Within isotropic Eliashberg theory in PBEsol, Al2H2Sr in No. 164 is found to have a superconducting transition temperature from isotropic Eliashberg theory of 0.0 K. BaTl2Sb in P4/mmm was studied in DFT (PBEsol), where its E_form equals -0.48 eV atom⁻¹. Within DD-r²SCANH with spin-orbit coupling, GaInS2 in No. 2 is found to have a DD-r2SCANH minimum direct gap minus fundamental gap of 0.22 eV. BaCdSe2 in P3m1 was studied in r²SCAN+rVV10, averaged at 300 K, where its avg. mh* equals 1.67 m₀. Within r²SCAN, for one domain at 0 K, ZrTiO4 in Pc is found to have a magnitude of the longitudinal piezoelectric coefficient d33 along c of 0.7 pC/N. Within r²SCAN+U, NaMoF6 in C2/m (remark: the magnetic order is undecided) is found to have a largest local moment of 0.53 μ_B, a spontaneous magnetization of 0.09 T and an energy of the lowest non-ferromagnetic order relative to the ferromagnetic state of 0.0 meV per magnetic atom. Li2NRh in No. 164 was studied in r2SCAN meta-GGA, where its theoretical density equals 4.67 g/cm3, its decomposition energy (negative if stable) equals 34 meV atom⁻¹, its E_coh per atom equals 3.66 eV atom⁻¹ and its N(EF) equals 0.33 per eV per atom. Ge2SbY4 in No. 122 was studied in r2SCAN meta-GGA, where its magnetization M equals 0.14 μB/atom. BaBe2Cl6 in No. 5 was studied in r²SCAN+rVV10, where its decomposition energy (negative if stable) equals 30 meV atom⁻¹. As2LaZn2 in No. 164 was studied in r2SCAN meta-GGA, where its theoretical density equals 6.33 g/cm3, its decomposition energy (negative if stable) equals 71 meV atom⁻¹, its E_coh per atom equals 3.33 eV atom⁻¹ and its N(EF) equals 0.34 per eV per atom. In the lab, CuI (F-43m) shows a hole mass of 1.4 m_e (from emission band temperature shift, exciton-electron collision emission). copper iodide in No. 156 was studied in r²SCAN+D4, where its minimum splitting between the top two valence bands near the VBM equals 0.00 eV, its smallest principal effective mass of holes equals 1.98 m₀, its largest principal effective mass of holes equals 4.81 m₀, its vertical energy spacing from the valence band edge to the next band below equals 0.00 eV, its heaviest directional mass among electrons and holes equals 4.81 m₀ and its maximum DOS mass md* of the two carrier types equals 3.64 m₀. NbSeZr in No. 129 was studied in r2SCAN meta-GGA, where its magnetization M equals 0.00 μB/atom. AlCuGa in No. 99 was studied in r2SCAN meta-GGA, where its solar absorptance αs (flat surface) equals 32 %, its Q_LSP (−ε′/ε″) at 250 nm equals 1.30, its 250 nm reflectivity equals 67 %, its visible light transmittance of a film 10 nm thick equals 9 %, its difference in reflectivity between polarization directions at a wavelength of 250 nm equals 5 points and its ωp,mid/ωp,max (principal values) equals 1. Within DFT (PBEsol), LaPRh in No. 194 is found to have an ωln of 10.5 meV, a defect-free London length λL of 70 nm, a ξ0 (clean limit) of 13 nm, a spread of SC gap Δ(k) over the FS of 28 % and a λ⟨ω²⟩ of 287 meV². CuK2P in No. 63 was studied in r²SCAN+rVV10, where its magnetization M equals 0.00 μB/atom. Cl3InMg in No. 62 was studied in r²SCAN+rVV10, where its magnetization M equals 0.00 μB/atom. Within r²SCAN+rVV10, Pt3SbTe2 in P-3m1 is found to have an E_form of -0.34 eV atom⁻¹. Within GW (G0W0@r²SCAN), N2S3Y4 in No. 12 is found to have a calculated E_gap of 2.65 eV. CsLa2Te3 in R3m was studied in r2SCAN meta-GGA, where its average volume per atom equals 40.4 Å³/atom. Within r²SCAN+rVV10, InGeI4F2 in P3 is found to have an E_form of -1.10 eV atom⁻¹. Within DFT-LDA, O6RbSbTi2 in No. 38 is found to have a theoretical density of 5.50 g/cm3. CuAlSi2As4 in I-42m was studied in r2SCAN meta-GGA, where its average volume per atom equals 21.1 Å³/atom. strontium sulfate in No. 14 was studied in r²SCAN+rVV10, where its frequency of the lowest-lying optical mode equals 79 cm⁻¹, its wavenumber of the highest vibrational mode at the Brillouin zone center with TO–LO splitting equals 1247 cm⁻¹, its total bandwidth of hyperbolic dispersion equals 313 cm⁻¹ and its lowest IR-active phonon frequency equals 112 cm⁻¹. Within r²SCAN, with a core hole, BaRh in No. 63 (element: Rh) is found to have a site-averaged rhodium 3d5/2 XPS binding energy calculated with a core hole of 306.37 eV and a site-to-site spread in Rh 3d5/2 binding energy (max − min) of 0.00 eV. Experiment gives Li2Se (Fm-3m) a cohesive energy of 3.34 eV per atom (heats of formation). Experiment gives Li2Se (fluorite, Fm-3m) a density of 2.83 g/cm³ (X-ray). lithium selenide in No. 136 was studied in r²SCAN+rVV10, where its theoretical density equals 2.47 g/cm3, its decomposition energy (negative if stable) equals 124 meV atom⁻¹ and its E_coh per atom equals 3.28 eV atom⁻¹. Within an optimally tuned hybrid with spin-orbit coupling, K2Zn2O3 in P21/c is found to have a calculated E_gap of 4.19 eV. N2Na2Ta in No. 164 was studied in DFT (PBEsol), where its room-temperature resistivity equals 22.7 μΩ·cm. Bi3Sn4 in No. 166 was studied in r²SCAN+rVV10, where its E_form equals 0.08 eV atom⁻¹. Experiment gives AgTe (Pnma) a band gap of 0.73 eV (orthorhombic). Within mBJ, empressite (AgTe) is found to have a calculated Eg (mBJ) of 0.63 eV. SmVO4 in I41/a (temperature: 300) was studied in r2SCAN meta-GGA, where its κL,c(300 K) from DFT (r2SCAN) + phonon BTE equals 5.86 W m-1 K-1. FeLi3Ni5O9 in No. 12 was studied in r²SCAN+U (remark: the magnetic order is undecided), where its largest local moment equals 3.93 μ_B, its spontaneous magnetization equals 0.67 T, its absolute spin polarisation at the Fermi level equals 100 % and its energy of the lowest non-ferromagnetic order relative to the ferromagnetic state equals -14 meV per magnetic atom. Within r²SCAN+D4, HfNI in Pmmn (orbitals: Hf I N) is found to have an exfoliation energy of 10.9 meV/Å^2, a Hf s-orbital character of the VBM in the freestanding monolayer of 0.0 %, a proportion of hafnium d states at the valence-band edge of an isolated monolayer of 0.0 %, an I s-orbital character of the VBM in the freestanding monolayer of 0.0 %, an I p contribution to the monolayer valence band maximum of 78 % and a N s-orbital character of the VBM in the freestanding monolayer of 0.0 %.